Computed values

Crystal  Space group  Functional  Magnetic moment [μB per atom]
rhombohedral TiWP$_3$O$_{12}$  No. 161  r²SCAN+U  0.00